First-principles data

Formula, Case, Method, Remark, Mean energy of segregation per solute atom from its most stable position in bulk RuAl (negative if exothermic) [eV]
fluorine-containing Σ75 asymmetric boundary (3 -4 0)/(2 -11 10) (52.2° misorientation) in RuAl (CsCl type), "energetically lowest configuration sampled, 3.0 solute atoms per square nanometre", RPBE, not checked against measurements; the solute changed the boundary's structure, -3.72